Q: What does HSE06 give for a two-Si-coordinated N dangling bond with extra H near the interface of Si3N4 and the polar faces of GaN (N-face (000-1) GaN/a-Si3N4 interface 2, 3.4 Å into the Si3N4) (remark: one site in one model; the defect moves or rebonds away from this site; its rebonding leaves an atom further out short of a bond; a lower structure may be missing; a form with H as a separate proton is probably lower; not checked against measurements)?
A: The Eb (>0 bound) vs. interstitial H at 1.8 Å in a-Si3N4, EF = E_VBM(GaN) is -2.56 eV.

Q: What does CCSD(T)//ωB97X-D3(BJ) give for gaseous AlMe2(PH3) (name: dimethyl(phosphine)aluminium) (remark: not checked against measurements)?
A: The AEA (anion consists of loosely bound fragments) is 0.72 eV and the VDE of the anion (dissociated into weakly bound fragments) is 1.33 eV.

Q: What does HSE06 give for a hydrogen interstitial defect next to a substitutional scandium impurity at the hafnium site in ordered Hf0.5Zr0.5O2 in Pc (M_tot = 1 μ_B at q = +1, M_tot = 0 μ_B at q = 0, metastable state at q = +1) (remark: such energies were too low in their lab check)?
A: The vertical PL energy, conduction band electron captured by the defect at q = +1 is 3.83 eV.

Q: What does GGA-PBEsol give for orthorhombic Pca2₁ Hf0.5Zr0.5O2 ((011)-oriented film at +2% epitaxial strain, biaxial, one Hf16Zr16O64 special quasirandom structure, uniform switching in which polar layers become spacers and vice versa) (remark: not checked against measurements)?
A: The energy barrier for polarization reversal is 62.0 meV per formula unit and the c-axis spontaneous polarization, half the polarization change on switching is 49.2 μC/cm2.

Q: What does r2SCAN+rVV10 on rev-vdW-DF2 geometries give for an ordered monolayer of the carboxylic acid C11H5F17O2 (R-COOH → RCOO* + H*, R = 1H,1H,2H,2H-perfluorodecyl, H* on a surface anion) on bare hexagonal La2O3(0001) (3.74 molecules per nm², 2 per cell) (remark: not checked against measurements; includes a rearrangement of the surface)?
A: The SAM formation energy per molecule vs the unfunctionalized surface and gas-phase precursor (negative if exothermic) is -2.97 eV.

Task: estimate the ωB97X-D3(BJ) result for the gas-phase ligand exchange Ta((CH3)3CN)(N(CH3)2)3 + BH3 → TaH((CH3)3CN)(N(CH3)2)2 + BH2N(CH3)2.
Answer: entropy change of the reaction at 298 K and 1 bar 33.1 J/(mol K) and ΔZPVE from reactants to products 9.1 kJ/mol

Q: What does PBEsol on rescaled r2SCAN geometries give for cleavage through a sheet of Hf on Ir sites in the (111) plane of Ir in Fm-3m (3.91 Hf atoms/nm² (1 per 4 primitive surface cells), charge-neutral supercell, cleaved between atomic layers 2.22 Å apart) (remark: not checked against measurements)?
A: The W_sep(with Hf) − W_sep(pure) per Hf atom for rigid cleavage is 0.10 eV, the maximum traction under rigid separation (estimated at the r2SCAN peak-traction opening) is 42.7 GPa and the relative change in cohesive strength vs. the pure crystal (estimated at the r2SCAN peak-stress separation) is -4.6 %.

Task: estimate the LAK on r2SCAN geometries result for an O atom (bonded to 2 In and 1 Ga; 2.65 Å from the defect) at an O vacancy holding one H (charge +1; as H on metal; the missing O was bonded to 2 In and 2 Ga; nearest metals Ga at 1.6 Å, In at 2.2 Å, In at 2.3 Å, Ga at 2.6 Å and Ga at 3.6 Å) in a-In-Ga-O (cation ratio In:Ga = 1:1) (remark: such values missed their lab check; a learned potential made the glass).
Answer: C_Q (e²qQ/h) of ¹⁷O 3.51 MHz

Q: What does ωB97M-V/SMD//B3LYP-D4 with no outer waters give for the aqueous conversion of [Bi(C4H5O6)(H2O)7]²⁺ (square antiprismatic, singlet, ligand bound by 1 carboxyl O, protonated at alcohol O ×2 and carboxyl O) to [Bi(C4H5O6)(H2O)6]²⁺ (pentagonal bipyramidal, singlet, ligand bound by 1 carboxyl O, protonated at alcohol O ×2 and carboxyl O) (balanced by liquid water; ligand, in any protonation state: L-tartrate) (remark: not checked against measurements)?
A: The ΔG°(25 °C) is 18.8 kJ/mol.

Q: What does HISS give for a substitutional titanium impurity at the silicon site next to a substitutional carbon impurity at the silicon site in beta-Si3N4 in P63/m (M_tot = 0 μ_B at q = 0, M_tot = 1 μ_B at q = -1, metastable state at q = -1)?
A: The ΔQ (0/-1) is 1.07 amu^½ Å and the maximum atomic displacement between charge states 0 and -1 is 0.09 angstrom.

Task: estimate the rev-vdW-DF2 result for the reaction MoO2(acac)2* → MoO(acac)2* + O* on Mo(321) precovered with 1.2 acac per nm² (1.67 nm² cell, acac: acetylacetonate) (remark: this method missed its lab check on clean surfaces' barriers; the saddle has no imaginary mode on a rigid slab; the clean surface was searched harder than the layer; it binds differently on the clean surface).
Answer: change in apparent activation energy relative to the clean surface, both measured from the gas phase 0.90 eV

Q: What does r²SCAN give for Au_Ti substitutional defect in amorphous Ti38B25N37 (mean of the per-site values) (remark: not checked against measurements; a learned potential made the glass; some hops differ from the host atom's; only 2 sites gave a value; sites were chosen for an easy hop of the host's atom)?
A: The activation energy of the vacancy hop relative to that of Ti itself (difference in barriers minus vacancy binding) is -0.17 eV.

Task: estimate the HSE06 result for a substitutional titanium impurity at the hafnium site next to a substitutional fluorine impurity at the oxygen site in monoclinic HfO2 (charge -1, spin 1, on the O site with 3 Hf at a mean 2.08 Å, about C1 symmetry, nucleus: F with 2 Hf at 2.10 to 2.22 Å and 1 Ti at 2.22 Å, part of the defect, 2.22 Å from the atom with the most spin) (remark: in a test radical the isotropic part was over 25% off the all-electron value).
Answer: smallest-magnitude principal value of the ¹⁹F hyperfine tensor -4.71 MHz, principal fluorine-19 hyperfine coupling of intermediate magnitude -6.69 MHz, largest-magnitude principal value of the ¹⁹F hyperfine tensor 10.3 MHz and core-electron contribution A1c to the ¹⁹F Fermi contact term -3.64 MHz

Q: What does HSE06 on r2SCAN geometries give for C on Si's site at the threading edge (a-type) dislocation in SiC in P63mc (4H, Burgers vector b = 1/3⟨11-20⟩, dislocation line ∥ [0001], (1-100) glide plane, most stable core found, one defect every 10.1 Å along the dislocation) (remark: the same calculation in r2SCAN missed its lab check in Si; the core shifts or is rebuilt, so it depends on the defects' spacing; may not be converged with the cell's size; a better reconstructed core would probably bind less)?
A: The segregation energy to the dislocation for charge state 0, sign chosen so that positive means attraction is 4.18 eV.

Q: What does BEEF-vdW on rev-vdW-DF2 geometries give for an ordered monolayer of the phosphonic acid C12H24F3O3P (R-PO(OH)2 → RPO3H* + H*, R = 12,12,12-trifluorododecyl, H* on a surface anion) on bare (10-10) surface of GaN (remark: not checked against measurements; a small difference, which magnifies errors; at one density or more, protons moved, so the layer isn't quite the equation's product)?
A: The reaction energy per additional molecule as coverage goes from 2.43 to 3.04 nm⁻² (negative if favourable) is -5.9 eV and the reaction energy per additional molecule as coverage goes from 3.04 to 4.06 nm⁻² (negative if favourable) is -1.8 eV.

Q: What does rev-vdW-DF2 give for Ru(10-10) with one Ru atom 3.0 Å below the surface replaced by Sc (remark: this method missed its lab check on pure metals)?
A: The ΔE_sub (Sc from Sc(s), Ru to Ru(s)) is -0.55 eV and the energy of the impurity at this site relative to the same kind of site 4.6 Å deep (negative means more stable here) is -0.20 eV.

Q: What does r²SCAN give for cleavage through a sheet of La on Cu sites in the (100) plane of Cu in Fm-3m (3.92 La per nm² or 1 per 4 primitive cells of the plane, neutral cell, cut between atomic planes 1.79 Å apart, with La on the relaxed surface after cleaving)?
A: The workfunction (of the face with La) is 1.95 eV.

Task: estimate the DD-RSH-CAM result for a substitutional phosphorus impurity at the oxygen site in zircon-type ZrSiO4 (remark: this method missed its lab check).
Answer: highest thermodynamically stable charge state 7 e and lowest value of q among the stable charge states -1 e

Task: estimate the LAK + Landauer transport result for C segregated to the Σ3 (112)[1-10] coherent twin STGB in body-centred cubic W (interstitial, 1.36 solute atoms/nm²) (remark: the same calculation in r2SCAN missed its lab check on pure metals' clean boundaries; may not be converged).
Answer: added area-specific resistance vs. the undoped boundary 0.030 fΩ m², areal resistance 1.13 fΩ m², average reflection probability R 45.3 % and Landauer–Büttiker conductance per unit area 0.3997 ×10¹⁵ S/m²

Task: estimate the r2SCAN+rVV10 result for m-phase Hf0.5Zr0.5O2 (P21/c) containing zinc at 6.25% and tungsten at 6.25% of all cations (zero pressure, one Hf14Zr14Zn2W2O64 SQS).
Answer: mean atomic charge of Zn from Bader analysis 1.41 e, mean atomic charge of Hf from Bader analysis 2.72 e, mean atomic charge of Zr from Bader analysis 2.68 e, mean atomic charge of W from Bader analysis 3.14 e and mean atomic charge of O from Bader analysis -1.32 e

Task: estimate the PW6B95-D3(BJ)//ωB97X-D3(BJ) result for the gas-phase abstraction Ru(cymene)(chd) + OH → Ru(cyclo[CH2CHCHCHCHCH])(cymene) + H2O (chd: 1,3-cyclohexadiene, cymene: p-cymene) (remark: the same calculation in ωB97M-V missed its lab check on activation energies).
Answer: ΔH‡ (298 K, doublet path, vs. separated reactants) -19.5 kJ/mol

Q: What does r²SCAN give for an O atom (bonded to 1 In, 1 Ga and 2 Zn; 3.37 Å from the defect) at an O vacancy holding two H (charge +2; as one H on metal and a hydroxyl; the missing O was bonded to 1 In, 2 Ga and 1 Zn; nearest metals Ga at 1.8 Å, Ga at 2.3 Å, In at 2.4 Å, Zn at 2.8 Å and Ga at 3.4 Å) in non-crystalline In–Ga–Zn oxide with [In]:[Ga]:[Zn] = 2:3:1 (remark: such values missed their lab check; a learned potential made the glass)?
A: The C_Q (e²qQ/h) of ¹⁷O is 0.99 MHz and the asymmetry parameter η of the electric field gradient tensor is 0.68.

Task: estimate the DD-PBE0 on HSE06 geometries result for Cl on O's site next to Mg on Al's site in alpha-Al2O3 in R-3c (charge +1, spin 1/2, about C1 symmetry, nucleus: Al with 5 O at 1.77 to 2.02 Å and 1 Cl at 2.26 Å, 2.02 Å from the atom with the most spin) (remark: this charge is never the stable one).
Answer: Voronoi spin population of the atom -0.006 electrons

Task: estimate the HSE06-D3(BJ)//r2SCAN+rVV10 result for a neutral Zn atom on Al's site in pristine (11-20) facet of AlN (calculated in a cell of 1.07 square nanometers) (remark: its electronic state is in doubt; its k-points omit Γ, so the gap may be too wide).
Answer: calculated gap of the thin slab with its surface states (with Zn in the fourth atomic layer) 0.85 eV, highest occupied level of the slab (with Zn in the fourth atomic layer, relative to vacuum) -6.13 eV, lowest unoccupied level of the slab (with Zn in the fourth atomic layer, relative to vacuum) -5.28 eV, calculated gap of the thin slab with its surface states (with Zn in the fifth atomic layer) 0.87 eV, highest occupied level of the slab (with Zn in the fifth atomic layer, relative to vacuum) -6.56 eV and lowest unoccupied level of the slab (with Zn in the fifth atomic layer, relative to vacuum) -5.69 eV

Q: What does ωB97M-V/C-PCM//B3LYP-D4 give for OH⁻-induced Ge–Ge cleavage of GeH2(GeH3)-GeH3 in water (cluster model for Ge) (etchant at 1 mol/L, no additional explicit waters, associative path) (remark: this method missed its lab check; with so few waters the separated reactants lie too high, so the etchant seems too reactive)?
A: The free energy of the pre-reaction complex with respect to the isolated reactants at 25 °C is 20.6 kJ/mol, the Gibbs free energy of the first transition state (Ge-O bond formation) relative to the separated reactants at 25 °C is 15.4 kJ/mol, the Gibbs free energy of the first intermediate (adduct) relative to the separated reactants at 25 °C is 4.6 kJ/mol, the Gibbs energy change from the separated reactants to transition state 2 (Ge–Ge bond scission) at 25 °C is 31.9 kJ/mol, the G_rel of intermediate 2 after bond scission and attachment of a new group to the center (25 °C, reference: separated reactants) is -7.5 kJ/mol and the G_rel of the 3rd TS (H transfer, T = 25 °C, zero at separated reactants) is 43.2 kJ/mol.

Task: estimate the r2SCAN-D4//ωB97X-D3(BJ) result for gaseous Mo(SiCl3)Br3 (remark: the singlet is spin-contaminated, so the true gap may be twice this).
Answer: energy of the singlet state with respect to the triplet state 36.0 kJ/mol

Task: estimate the ωB97M-V/SMD//B3LYP-D4 result for the second transition state (TS2) in the mechanism by which HF cleaves the Ti–O bond of Ti(OH)3-OTi(OH)3 (a cluster representing TiO2) in water (1 further explicit water, etchant at 1 mol/L, a path on which the metal first binds the new group; at this point: Ti-O breaks).
Answer: Ti-O WBO (bond to leaving group) 0.07, IAO-derived charge of the titanium center 1.46 e and IAO charge on the leaving O -0.77 e

Task: estimate the DD-RSH-CAM result for a silver interstitial defect in anosovite-type Ta3N5.
Answer: nearest-neighbour Ag–N distance, charge state +3 2.08 angstrom and nearest-neighbour Ag–N distance, charge state +1 2.44 angstrom

Task: estimate the CCSD(T)//ωB97X-D3(BJ) result for the gas-phase dissociation InMe3(NCMe) → InMe2(NCMe) + CH3 (NCMe: acetonitrile) (remark: not checked against measurements).
Answer: D_0 2.83 eV

Task: estimate the r²SCAN result for Ir segregant at the N-terminated Cu(111)/TiN(111) coincidence interface (solute replacing the most compressed Cu atom, one per 0.66 nm², 4:3 surface-cell coincidence, 30° rotation, strain on TiN -2.4% and -2.4%) (remark: not checked against measurements; an idealized interface, with no sites tried inside the TiN).
Answer: energy change on moving the solute from a substitutional site in bulk Cu to the segregation site 0.79 eV

Task: estimate the HSE06 on r2SCAN geometries result for a Ga atom (bonded to 4 O; 3.42 Å from the defect) at an O vacancy with one H 2.8 Å away (charge -1; as H on metal; the missing O was bonded to 2 Ga and 1 Zn; the metals nearest to the vacant site are Ga at 1.5 Å, Ga at 1.5 Å, Zn at 2.6 Å, Ga at 3.5 Å and Zn at 3.5 Å) in a-Ga-Zn-O (cation ratio Ga:Zn = 2:1) (remark: such values missed their lab check; a learned potential made the glass; metals trap two of the electrons).
Answer: ⁷¹Ga quadrupole coupling C_Q (eQV_zz/h) -22.0 MHz

Task: estimate the HSE06 result for a regular Si-N bond close to the interface between nitrided SiO2 and polar-face 4H-SiC (1.2 Å into the 4H-SiC from interface 2, the C face, (000-1), of 4H-SiC against nitrided SiO2, total charge 0, reaction: among the atoms of Si-N + H2O, a step that breaks O-H and forms N-H and Si-O) (remark: one path at one site in one model; a more direct path may be much lower; not checked against measurements).
Answer: activation barrier in the forward direction 0.46 eV and reverse barrier 0.37 eV